Calculations on Mn<sub>2</sub>O(PO<sub>4</sub>) (space group #58) with r2SCAN+U yield an electron DOS effective mass of 4.2 mₑ, a conduction band effective density of states N<sub>c</sub> at room temperature of 2.1e+20 cm⁻³, a separation between the lowest conduction band and the next one of the same spin of 0.07 eV, a hole effective mass of 2.9 mₑ, a valence band DOS mass of 4.9 mₑ and a N<sub>V</sub> (300 K) of 2.8e+20 cm⁻³. With r2SCAN+rVV10, we obtain for ordered Ta<sub>0.5</sub>Nb<sub>0.5</sub>S<sub>2</sub> (space group #6) an avg. Bader charge (Ta) of 1.89 e, an avg. Bader charge (Nb) of 1.71 e and an avg. Bader charge (S) of -0.90 e. Calculations on Ti4NiC2 (space group Cmcm) with DFT-r2SCAN yield a perceptual lightness L* of 72, a CIE a* of 1, a CIE 1976 b* coordinate of -3 and a chroma in the CIE L*a*b* colour space of 3. Calculations on C<sub>12</sub>H<sub>8</sub>Ca<sub>2</sub>O<sub>6</sub> (space group #14) with r2SCAN+rVV10 yield a 46 component of the elastic stiffness tensor in Voigt notation of 1.8 GPa. With DFT-r2SCAN, we obtain for Li<sub>2</sub>ZnGe (space group #194) a bulk modulus B<sub>0</sub> of 47 GPa. Calculations on Cs<sub>3</sub>NaMg<sub>2</sub>Pb<sub>2</sub> (space group #6) with DFT-r2SCAN yield an effective electron mass in the b direction of 0.16 mₑ, an a-axis electron effective mass of 0.21 mₑ and an effective electron mass along c* of 0.33 mₑ. Calculations on Y6Ag2In (space group Immm) with DFT-r2SCAN yield a maximum ρλ over the transport axes of 49.8 ×10⁻¹⁶ Ω m². With DFT-r2SCAN, we obtain for the 119Sn Mössbauer spectrum of Zr2Ir2Sn (space group P4/mbm) an isomeric shift of Sn referred to CaSnO<sub>3</sub> or SnO<sub>2</sub> of 1.73 mm/s, a Sn quadrupole splitting of -0.52 mm/s, a zz component of the Sn electric-field-gradient tensor in its principal axis system of 6.33 ×10²¹ V/m² and a η<sub>Q</sub>(Sn) of 0.00.